Crystal & Symmetry & System & Theory & Volume [Å³ per atom] \\
\hline
Zn7S6Se & Imm2 & -1.5% biaxial strain parallel to (001) & DFT (LDA) & 19 \\
ZrTiO4 (zirconium titanate) & Cmmm & -0.5% biaxial strain parallel to (001) & PET-OMAD-S (machine-learned potential) & 11 \\